AlN(10$\bar{1}$0) with one NH$_{2}$ on each surface Al atom and one H on each surface N atom, C atom (in C5H7O2, which has no bond to the surface; bonded to O and 2 C; one of 2 alike) of reacted acetylacetone (enol) (split into C5H7O2 (with no bond to the surface) and H (on N)), adsorption density 1.08 nm⁻² by r2SCAN ΔSCF on r2SCAN+rVV10 geometries (remark: its lab check passed, but had no case like this; other products may be lower) -> C 1s core ionization energy (relative to the vacuum level of the surface with no adsorbate, calibrated using one experimental peak) 290.75 eV
wurtzite gallium mononitride, Au interstitial defect, charge 0, spin 1/2, about C1 symmetry, nucleus: Ga with 2 N at 1.90 to 1.91 Å, 1 Au at 2.29 Å and 3 Ga at 2.50 to 2.72 Å, part of the defect and with the most spin by DD-PBE0 on HSE06 geometries -> C$_{Q}$(⁶⁹Ga) -41.6 MHz, atomic spin population (Voronoi partitioning) 0.374 electrons
niobium subnitride (P$\bar{3}$1m), vacancy-mediated K diffusion, Nb-site species + V_Nb pair, chemical-potential range cut off by elemental precipitation or spontaneous vacancies, stability against other compounds not imposed by RPBE on r2SCAN geometries (remark: the same calculation in r2SCAN missed its lab check; diffusion in real samples may be far faster) -> activation energy of diffusion with equilibrium vacancies, Nb-rich 5.45 eV, activation energy of diffusion with equilibrium vacancies, N-rich 4.23 eV
β2 phase of the otherwise clean InAs(001)-(2×4) surface, reaction AsH3(g) + CH3* → AsH2* + CH4(g) (exchange with a surface group; the molecule's H atom bonds to the surface group's C atom, and the rest of the molecule stays on the surface) at a surface In atom at the trench's edge, neighbouring As capped by H, 2.96 nm² simulation cell by HSE06-D3(BJ)//r2SCAN+rVV10 (remark: not checked against measurements) -> surface reaction barrier from the adsorbed reactant, E$_{act}$ 1.08 eV, apparent barrier referenced to separated reactants 0.31 eV, E$_{b}$,rev referenced to the adsorbed products 1.42 eV, energetic span of the reaction path, desorption included (largest rise from any state to a later one) 1.08 eV